Li2Rh (P6/mmm) was studied in linear response in PBEsol, where its λep equals 0.25.
Within linear response in PBEsol, La2N (lanthanum nitride) (No. 166) is found to have a λep of 0.53.